With r²SCAN+rVV10, we obtain for single-atom Na on a suspended graphene sheet with a 4N-substituted divacancy rim (TS for passing through the sheet) (remark: the spin state depends on the k-mesh) a μ_Na (Hirshfeld) of 0.01 μ_B and a net magnetic moment (spin) of 0.99 μ_B.